DFT results

clean Si(001)-(2×1) surface, band of the umbrella of SiH3 bonded to Si (one mode per cell) at the reacting site after the step Si2H6(g) → Si2H5* + H* (at neighbouring atoms of two dimers in one row (bare Si and bare Ge)), 2.4 nm² per periodic cell by GGA-PBEsol (remark: not checked against measurements; the product may have lower forms) => infrared intensity I_⊥ (per cell, field perpendicular to the surface plane) 12 km/mol
hydroxylated (101) face of α-cristobalite SiO2 with 4.9 OH nm⁻² present as single silanols, band of the bend of OH bonded to Si (the lower in wavenumber of 2 such; one mode per cell) at the reacting site before the step O-H* + Si(nPr)(OMe)3 → O-Si(nPr)(OMe)2* + MeOH, 1.6 nm² per periodic cell by GGA-PBEsol (remark: not checked against measurements; rough, from few k-points) => IR band intensity per simulation cell (sum over both field directions parallel to the surface) 73 km/mol